DFT results

[optB88-vdW//rev-vdW-DF2] decomposition of adsorbed MoO(NH)(OH) to adsorbed MoO(OH) and NH over the Mo/N-terminated (001) surface of β-Mo2N (remark: the same calculation in rev-vdW-DF2 missed its lab check): activation energy from the adsorbed reactant = 0.81 eV
[optB88-vdW//rev-vdW-DF2] the reaction AlI2* → AlI* + I* on Al-terminated γ-TiAl(110) (remark: the same calculation in rev-vdW-DF2 missed its lab check): activation energy from the adsorbed reactant = 0.21 eV
[RPBE//rev-vdW-DF2] reaction Ru(cymene)* → Ru(cyclo[C(CH(CH2)(CH3))CHCHC(CH3)CHCH])* + H* on Ru(10-15), cymene: p-cymene: activation energy from the adsorbed reactant = 0.31 eV
[RPBE//rev-vdW-DF2] the reaction Ti(cyclo[CCHCHCHCHCH])* → Ti* + cyclo[CCHCHCHCHCH]* on Si-terminated C49-TiSi2(021) (axes a < c < b): activation energy from the adsorbed reactant = 2.07 eV